Simulation summary

1. LaNbO6PbZn (R3, rhombohedral): WC calculated band gap 3.07 eV
2. BiO6Pb2Sc (Fm-3m, cubic): HSE06 hybrid DFT calculated band gap 3.58 eV